Calculated properties

When the initial uptake of tetrakis(tert-butoxo)hafnium after the inhibitor butylphosphonic acid (100 Pa; a layer with a one-molecule gap in each cell wherever it stays) on clean Cu(111) vs. amorphous SiO2 with 4.1 OH/nm² (P_prec = 10 Pa) is calculated with transition-state theory on rev-vdW-DF2//r2SCAN+rVV10 (no better than guessing on published processes) (remark: this method missed its lab check on sticking probabilities; first steps on ideal surfaces, not a film's selectivity; one patch of a glass that a learned potential made; the limits are for a further step that takes 1 s or no time; the slab has a lower form; this approach missed its lab check on selectivity; uptake on Cu(111) is rough; uptake on SiO2 may be too high), the lower bound on log10(r_uptake on Cu(111) / r_uptake on SiO2) at 150 °C is -42.4, the lower bound on log10(r_uptake on Cu(111) / r_uptake on SiO2) at 250 °C is -36.1, the lower bound on log10(r_uptake on Cu(111) / r_uptake on SiO2) at 350 °C is -31.7, the upper bound on log10 of the uptake-rate ratio, Cu(111) to SiO2, at 150 °C is -38.4, the upper bound on log10 of the uptake-rate ratio, Cu(111) to SiO2, at 250 °C is -32.6 and the upper bound on log10 of the uptake-rate ratio, Cu(111) to SiO2, at 350 °C is -28.6.